| compound | symmetry | system | theory | remark | result |
|---|---|---|---|---|---|
| SiC | F$\bar{4}$3m, No. 216 | vacant C site at the perfect dislocation of pure screw character, Burgers vector 1/2⟨110⟩, line along ⟨110⟩, core structure: glide set, reconstructed with a double period, one defect per 12.3 Å of line | HSE06 on r²SCAN geometries | the same calculation in r2SCAN missed its lab check in Si; may include the metastable core's own relaxation | segregation energy to the dislocation with E$_F$ at VBM + 0.49 eV, sign chosen so that positive means attraction 2.17 eV; segregation energy to the dislocation with E$_F$ at VBM + 2.23 eV, sign chosen so that positive means attraction 3.34 eV |
| InP | F$\bar{4}$3m, No. 216 | interstitial Li at the core of the pure-edge Lomer dislocation with P core atoms, Burgers vector 1/2⟨110⟩, line along ⟨110⟩, glide plane (001), core structure: 5/7 ring, one defect per 16.7 Å of line | dielectric-dependent r²SCAN hybrid on r²SCAN geometries | the same calculation in r2SCAN missed its lab check in Si; may be much too strong, as the cell's other dislocations add to the shear; only the best place tried, as it's hardly bound or is repelled; includes the potential of a charged line, which depends on the cell; the crystal between the cell's cores is strongly sheared | segregation energy to the dislocation for charge state +1, sign chosen so that positive means attraction -0.02 eV |
| Si | Fd$\bar{3}$m, No. 227 | 90° Shockley partial dislocation with an Ag interstitial, Burgers vector 1/6⟨112⟩, line along ⟨110⟩, glide plane (111), core structure: glide set, with the double-period reconstruction, one defect per 15.4 Å of line | r2SCAN | this method missed its lab check | segregation energy to the dislocation with E$_F$ at VBM + 0.07 eV, sign chosen so that positive means attraction 1.01 eV; segregation energy to the dislocation with E$_F$ at VBM + 0.59 eV, sign chosen so that positive means attraction 1.01 eV |
| CdTe | F$\bar{4}$3m, No. 216 | Na interstitial at the Te-terminated core of the Frank partial dislocation of interstitial character, partial with b = 1/3⟨111⟩ bounding a (111) stacking fault, ξ ∥ ⟨110⟩, lowest-energy core of those found, 1 defect per 18.5 Å of line length | r2SCAN | this method missed its lab check in Si; the clean core has a lower form, which was corrected for; includes the potential of a charged line, which depends on the cell | segregation energy to the dislocation with E$_F$ at VBM + 0.27 eV, sign chosen so that positive means attraction 0.88 eV; segregation energy to the dislocation with E$_F$ at VBM + 1.13 eV, sign chosen so that positive means attraction 1.64 eV |
| GaAs | F$\bar{4}$3m, No. 216 | Ga-site P at the 30° As-core Shockley partial, Burgers vector 1/6⟨112⟩, line along ⟨110⟩, glide plane (111), core structure: glide set, with its core atoms paired along the line, one defect per 16.0 Å of line | HSE06 on r²SCAN geometries | the same calculation in r2SCAN missed its lab check in Si | segregation energy to the dislocation with E$_F$ at VBM + 0.12 eV, sign chosen so that positive means attraction 0.11 eV; segregation energy to the dislocation with E$_F$ at VBM + 0.93 eV, sign chosen so that positive means attraction 1.21 eV |
| AlN | P6$_3$mc, No. 186 | C substituting for N at a mixed (a+c) threading dislocation, 1/3⟨11-23⟩(1$\bar{1}$00) slip system, dislocation line along [0001], lowest-energy core configuration found, 1 defect per 10.0 Å of dislocation length | r2SCAN | this method missed its lab check in Si; may not be converged with the cell's size | segregation energy to the dislocation for charge state -1, sign chosen so that positive means attraction 1.08 eV; segregation energy to the dislocation for charge state +1, sign chosen so that positive means attraction 3.28 eV; segregation energy to the dislocation for charge state 0, sign chosen so that positive means attraction 1.93 eV |
| W | Im$\bar{3}$m, No. 229 | Re solute substituting for W at the edge dislocation with Burgers vector 1/2⟨111⟩, 1/2⟨111⟩(110) slip system, dislocation line along ⟨112⟩, one defect every 7.7 Å along the dislocation | PBEsol | the same calculation in r2SCAN missed its lab check | dislocation binding energy E$_b$ (E$_b$ > 0 means attraction) 0.53 eV |
| C | Fd-3m | O on C's site at the 30° Shockley partial, Burgers vector 1/6⟨112⟩, line along ⟨110⟩, glide plane (111), core structure: glide set, with its core atoms paired along the line, one defect per 10.1 Å of line | HSE06 on r²SCAN geometries | the same calculation in r2SCAN missed its lab check in Si | segregation energy to the dislocation with E$_F$ at VBM + 0.07 eV, sign chosen so that positive means attraction 2.82 eV; segregation energy to the dislocation with E$_F$ at VBM + 5.13 eV, sign chosen so that positive means attraction 4.08 eV |